Simulation summary

- InSn2Br5 [#140], holes: r²SCAN+SOC thermoelectric power at 900 K and a carrier density of 1e+18 cm⁻³ 752 μV K⁻¹, thermoelectric power at 900 K and a carrier density of 1e+19 cm⁻³ 553 μV K⁻¹, thermoelectric power at 900 K and a carrier density of 1e+20 cm⁻³ 355 μV K⁻¹, thermoelectric power at 900 K and a carrier density of 1e+21 cm⁻³ 158 μV K⁻¹
- Ca2Mg2As2O [#139], electrons: HSE06+SOC thermoelectric power at 900 K and a carrier density of 1e+18 cm⁻³ -498 μV K⁻¹, thermoelectric power at 900 K and a carrier density of 1e+19 cm⁻³ -303 μV K⁻¹, thermoelectric power at 900 K and a carrier density of 1e+20 cm⁻³ -130 μV K⁻¹
- chalcopyrite AgInS2 [I-42d], holes: r²SCAN+SOC (remark: The undoped crystal's own electrons and holes change the coefficient by 10 μV/K or more up to 10¹⁸ per cm³ at 900 K, and the second set's often at heavier doping and lower temperature too. Those values hang on the gap, and on giving electrons and holes the same relaxation time. r2SCAN usually makes a gap too narrow. HSE06 gives these bands a gap of 1.48 eV) thermoelectric power at 900 K and a carrier density of 1e+18 cm⁻³ 294 μV K⁻¹, thermoelectric power at 900 K and a carrier density of 1e+19 cm⁻³ 528 μV K⁻¹, thermoelectric power at 900 K and a carrier density of 1e+20 cm⁻³ 341 μV K⁻¹, thermoelectric power at 900 K and a carrier density of 1e+21 cm⁻³ 170 μV K⁻¹
- MgZnTeSe [#160], holes: r²SCAN+SOC thermoelectric power at 900 K and a carrier density of 1e+18 cm⁻³ 582 μV K⁻¹, thermoelectric power at 900 K and a carrier density of 1e+19 cm⁻³ 385 μV K⁻¹, thermoelectric power at 900 K and a carrier density of 1e+20 cm⁻³ 197 μV K⁻¹, thermoelectric power at 900 K and a carrier density of 1e+21 cm⁻³ 76 μV K⁻¹
- BiInO3 [Pcca], electrons: r²SCAN+SOC thermoelectric power at 900 K and a carrier density of 1e+18 cm⁻³ -503 μV K⁻¹, thermoelectric power at 900 K and a carrier density of 1e+19 cm⁻³ -308 μV K⁻¹, thermoelectric power at 900 K and a carrier density of 1e+20 cm⁻³ -134 μV K⁻¹
- ZnInGaTeSe3 [P1], holes: r²SCAN+SOC thermoelectric power at 900 K and a carrier density of 1e+18 cm⁻³ 674 μV K⁻¹, thermoelectric power at 900 K and a carrier density of 1e+19 cm⁻³ 477 μV K⁻¹, thermoelectric power at 900 K and a carrier density of 1e+20 cm⁻³ 288 μV K⁻¹, thermoelectric power at 900 K and a carrier density of 1e+21 cm⁻³ 133 μV K⁻¹
- BiTeO4 [#5], holes: r²SCAN+SOC thermoelectric power at 900 K and a carrier density of 1e+18 cm⁻³ 775 μV K⁻¹, thermoelectric power at 900 K and a carrier density of 1e+19 cm⁻³ 576 μV K⁻¹, thermoelectric power at 900 K and a carrier density of 1e+20 cm⁻³ 378 μV K⁻¹, thermoelectric power at 900 K and a carrier density of 1e+21 cm⁻³ 183 μV K⁻¹
- TmPdAs [#62], holes: r²SCAN+SOC (remark: The undoped crystal's own electrons and holes change the coefficient by 10 μV/K or more up to 10¹⁹ per cm³ at 300 K, up to 10²⁰ at 600 K and up to 10²⁰ at 900 K, and the second set's often at heavier doping and lower temperature too. Those values, of which some even have their sign reversed, hang on the gap, and on giving electrons and holes the same relaxation time. r2SCAN usually makes a gap too narrow. In the DFT code and without spin-orbit coupling, HSE06 gives these bands no gap) thermoelectric power at 900 K and a carrier density of 1e+18 cm⁻³ -15 μV K⁻¹, thermoelectric power at 900 K and a carrier density of 1e+19 cm⁻³ -8 μV K⁻¹, thermoelectric power at 900 K and a carrier density of 1e+20 cm⁻³ 47 μV K⁻¹